Calculated properties

Q: What does ωB97X-D3(BJ) give for gaseous Mn(OH)⁻ (sextet, anion of: hydroxomanganese)?
A: The Mn-O distance is 1.934 Å.

Task: estimate the DFT (PBEsol) result for polar orthorhombic (Pca21) Hf0.5Zr0.5O2 with La on 6.25% of the cation sites and Ta on 6.25% of the cation sites (stress-free, one quasi-random Hf14Zr14La2Ta2O64 cell, single domain, axis 1 the long one and 3 along the polarization as counted from fluorite) (remark: not checked against measurements).
Answer: elastic constant C11 346 GPa, elastic constant C22 374 GPa, elastic constant C33 356 GPa, elastic constant C23 129 GPa, elastic constant C13 111 GPa and elastic constant C12 142 GPa

Q: What does HSE06 hybrid DFT give for Zr on the Ge site (Zr_Ge) in α-GeSe (remark: a further charge may be stable)?
A: The highest stable charge is 2 e and the lowest stable charge is 0.00 e.

Task: estimate the scalar-relativistic MP2 result for a neutral C atom interacting with a neutral Mg atom in vacuum (pair energy minus the sum of the isolated-atom energies, lowest state found) (remark: not checked against measurements).
Answer: interaction energy (0.3 Å apart) 808.4 eV, interaction energy (0.35 Å apart) 570.9 eV, interaction energy (0.4 Å apart) 409.0 eV, interaction energy (0.45 Å apart) 297.5 eV, interaction energy (0.5 Å apart) 219.5 eV and interaction energy (0.6 Å apart) 125.6 eV

Task: estimate the r2SCAN meta-GGA result for a missing O atom next to a missing Si atom (v_O–v_Si) in HfSiO4 [I4_1/amd, #141] (net charge -2 e) (remark: such values missed their lab check).
Answer: initial-state O 1s binding-energy shift from the perfect crystal (mean over 2 atoms 3.7 Å from the defect's centre) -0.33 eV, initial-state O 1s binding-energy shift from the perfect crystal (one atom 4.1 Å from the defect's centre) -0.67 eV, initial-state O 1s binding-energy shift from the perfect crystal (one atom 4.5 Å from the defect's centre) -1.05 eV and initial-state O 1s binding-energy shift from the perfect crystal (one atom 5.5 Å from the defect's centre) -1.04 eV

Q: What does LAK + Boltzmann transport with a constant mean free path give for LiCa2Ge3 [Pnnm, #58] (crystal structure from r2SCAN, cell edges c, a, b in order of increasing length) (remark: the same calculation in r2SCAN missed its lab check; so anisotropic that a polycrystal's value can lie far from the mean; numerically unsure, as it hardly conducts in one direction)?
A: The apparent carrier density from the size of the mean Hall coefficient at 295 K is 0.635 ×10²² cm⁻³.

Task: estimate the HSE06 on r2SCAN+rVV10 geometries result for HfO2 (polar orthorhombic Pca2₁) doped with Ba on 3.12% of the cation sublattice and charge-balanced by vacancies on 1.56% of O sites ((001) film, εxx = εyy = -3%, single SQS cell (Hf31BaO63), lowest unconstrained switching pathway found, 32 f.u. switched).
Answer: calculated band gap (at the transition state) 5.8 eV

Task: estimate the transition-state theory on HSE06-D3(BJ)//r2SCAN+rVV10 result for the reaction Ru(tmm)(CO)3 → Ru(tmm)(CO)2* + CO (Ru(tmm)(CO)3 = tricarbonyl(trimethylenemethane)ruthenium) at a full inhibitor layer of 3-hexyne (bound by hexyne + H* → C6H11*; 2.7 per nm²) on amorphous TiO2 with 4.1 OH per nm² (1.46 nm² cell, gas at 10 Pa) (remark: not checked against measurements; no saddle was found; one patch of a glass that a learned potential made; the products lie above the transition state; with estimated vibrations).
Answer: log10 of the reaction probability per collision (250 °C) -22.7

Task: estimate the HSE06 hybrid DFT result for Sb on Ga's site in ZnInGaO4 [R3m] (ordered model, charge +2) (remark: its small supercell probably lowers the symmetry).
Answer: distance from Sb to O (the 3 nearest O) 1.91 Å, stretching force constant between Sb and O (the 3 nearest O) 19.5 eV/Å², distance from Sb to O (the 4th to 5th nearest O) 1.94 Å and stretching force constant between Sb and O (the 4th to 5th nearest O) 15.6 eV/Å²

Task: estimate the ωB97M-V/SMD//B3LYP-D4 result for transition state 2 for aqueous-phase rupture of the Si–N bond by HF plus H3O⁺ in a Si(NH2)3-NHBH2 cluster representing SiBN (3 further explicit waters, etchant at 1 mol/L, its parts already together, associative path; at this point: H transfer).
Answer: Si-N Wiberg bond order (bond to the leaving group) 0.70, intrinsic atomic orbital charge on the central Si 1.75 e and intrinsic atomic orbital charge on the leaving N -0.95 e

Q: What does ωB97M-V/SMD//B3LYP-D4 with no outer waters give for the aqueous conversion of [Ni(P2O7)(H2O)4]²⁻ (octahedral, triplet, ligand bound by 2 phosphoryl O) to [Ni(P2O7)(H2O)5]²⁻ (octahedral, triplet, ligand bound by 1 phosphoryl O) (balanced by liquid water; ligand, in any protonation state: pyrophosphate) (remark: not checked against measurements)?
A: The standard Gibbs energy change at 25 °C is 31.4 kJ/mol.

Q: What does PBE0-D3(BJ)//ωB97X-D3(BJ) give for the gas-phase dissociative electron attachment e⁻ + GaMeCl → GaMe + Cl⁻ (remark: not checked against measurements)?
A: The thermochemical threshold energy at 0 K is -0.50 eV.

Task: estimate the HSE06-D3//r2SCAN+rVV10 result for hydroxylated α-Al2O3(0001) (15.3 bridging OH per nm²) with adsorbed MoF6 (associative (non-dissociative) adsorption at 0.73 nm⁻²) (remark: not checked against measurements; a bond of the surface opens).
Answer: adsorption energy (negative if bound) -0.72 eV

Task: estimate the PBE0-D3(BJ) result for the gas-phase reaction AlHBr2 → AlBr + HBr.
Answer: magnitude of the transition state's imaginary frequency 864 cm-1, Al-H distance in the transition state (breaking bond) 1.701 Å, Al-Br distance in the transition state (breaking bond) 2.689 Å and Br-H distance in the transition state (forming bond) 1.787 Å

Task: estimate the r2SCAN+rVV10 result for a polar Pca2_1 Hf0.5Zr0.5O2(001) slab between the Ti faces of two TiN(111) electrodes shorted together (8 cation planes thick, ordered alloy, rock-salt TiN strained to fit the film, abrupt single-domain model, polarization counted from cubic fluorite, with Ti in place of all the outermost cations at its top interface, polarized toward the top interface, planes counted from the interface that the polarization points away from) (remark: not checked against measurements; the film became distorted at an interface).
Answer: out-of-plane polar cation-anion offset in cation plane 2 0.26 Å, out-of-plane polar cation-anion offset in cation plane 3 0.27 Å, out-of-plane polar cation-anion offset in cation plane 4 0.28 Å, out-of-plane polar cation-anion offset in cation plane 5 0.28 Å, out-of-plane polar cation-anion offset in cation plane 6 0.27 Å and out-of-plane polar cation-anion offset in cation plane 7 0.26 Å

Q: What does ωB97X-D3(BJ) give for gaseous Ag(NH3)⁻ (singlet, in loosely held pieces, anion of: amminesilver)?
A: The Hirshfeld charge on the Ag atom is -0.87 e.

Q: What does HSE06 on r2SCAN geometries give for Ge [Fd-3m, #227] (shear plane (001), shear direction [110], remaining stresses zero) (remark: on a coarse k-mesh that may miss the band edges)?
A: The band gap (at r2SCAN's highest stress) is 0.00 eV.

Q: What does transition-state theory on r2SCAN+rVV10 give for tetrakis(ethylmethylamido)hafnium adsorbed on a full inhibitor layer of (dimethylamino)trimethylsilane (bound by SiMe3(NMe2) + H* → SiC3H9* + C2H7N; 2.5 per nm²), less one molecule per cell, on amorphous HfO2 surface bearing 6.7 OH groups per nm² (surface cell area 1.19 nm²) (remark: not checked against measurements; crowded by its periodic images; one patch of a glass that a learned potential made; with estimated vibrations)?
A: The Arrhenius activation energy of molecular desorption (250 °C) is 1.10 eV, the log10 of the prefactor of molecular desorption in s⁻¹ (250 °C) is 20.4, the log10 of the rate constant of molecular desorption in s⁻¹ (150 °C) is 7.4, the log10 of the rate constant of molecular desorption in s⁻¹ (250 °C) is 9.9 and the log10 of the rate constant of molecular desorption in s⁻¹ (350 °C) is 11.6.

Task: estimate the r2SCAN+rVV10 result for the reaction C5H7O2* + H2O → Hacac + OH* at a full inhibitor layer of acetylacetone (enol) (bound by Hacac + OH* → C5H7O2* + H2O; 2.8 per nm²) on Cu2O(100) model of the Cu native oxide, with 5.6 bridging OH sites per nm² (surface cell area 1.43 nm²) (remark: the saddle covers only part of the step; the top comes before the co-reactant splits).
Answer: Bader charge of the reacting H atom at the transition state 0.67 e

Q: What does rev-vdW-DF2 give for an adlayer of CH3C on Si-terminated NbSi2(10-12) (1.53 nm² cell) (remark: not checked against measurements; the surface itself rearranges; lies above a mixture of thinner and denser layers in rev-vdW-DF2)?
A: The mean formation energy per adsorbate (5.2 per nm², against CH4(g) and H2(g)) is 1.75 eV and the mean formation energy per adsorbate (9.1 per nm², against CH4(g) and H2(g)) is 2.16 eV.

Task: estimate the rev-vdW-DF2//r2SCAN+rVV10 result for an inhibitor layer of phenylphosphonic acid (bound by PhPO3H2 + OH* → PC6H6O3* + H2O) on amorphous SiO2 surface bearing 4.1 OH groups per nm² (surface cell area 1.45 nm²) (remark: r2SCAN+rVV10 missed its lab check on layers' densities and losses; one patch of a glass that a learned potential made; the slab has a lower form).
Answer: saturation coverage (until sites run out or further molecules gain over 0.8 eV less than the first) 2.8 molecules per nm²

Task: estimate the HSE06 hybrid DFT result for Hg on the Zr site (Hg_Zr) in monoclinic ZrO2 (lowest-energy configuration for each charge state) (remark: not checked against measurements).
Answer: change in formation energy at a hydrostatic volume change of -1.5% (charge -2, Fermi level at the valence band top) 184 meV, change in formation energy at a hydrostatic volume change of +1.5% (charge -2, Fermi level at the valence band top) -174 meV, change in formation energy at -2% biaxial strain in the (001) plane (charge -2, Fermi level at the valence band top) 527 meV, change in formation energy at +2% biaxial strain in the (001) plane (charge -2, Fermi level at the valence band top) -458 meV, change in formation energy at -1% strain under uniaxial stress along [100] (charge -2, Fermi level at the valence band top) 109 meV and change in formation energy at +1% strain under uniaxial stress along [100] (charge -2, Fermi level at the valence band top) -117 meV

Q: What does HSE06 on r2SCAN geometries give for an O atom (bonded to 3 In and 1 Ga; 2.59 Å from the defect) at interstitial H (charge -1; as a hydroxyl; nearest metals Ga at 2.4 Å, In at 2.6 Å, In at 2.6 Å, Ga at 2.8 Å and In at 2.9 Å) in amorphous ternary oxide containing indium and gallium in a mole ratio of 2 to 1 (remark: such values missed their lab check; a learned potential made the glass; metals trap two of the electrons, and in HSE06 such forms are almost never as stable as charge +1)?
A: The quadrupole coupling C_Q of ¹⁷O is 3.87 MHz.

Q: What does r2SCAN+rVV10 give for the reaction Sr-O + H2O → Sr-OH + H-O of one molecule with one Sr-O bond in SrTiO3 with an amorphous structure (at one 2.59 Å bond picked as typical, with the attacked Sr bonded to 7 O, and the leaving O to 1 Ti and 3 Sr at angles of 106°, 110° and 118° to the bond, in the product) (remark: a learned potential made the glass; other bonds change too; the attacked bond doesn't fully break)?
A: The distance from the attacked Sr to the leaving O is 2.77 Å, the distance from the attacked Sr to the molecule's O is 2.88 Å, the distance from the molecule's O to the transferred H is 1.60 Å and the distance from the leaving O to the transferred H is 1.01 Å.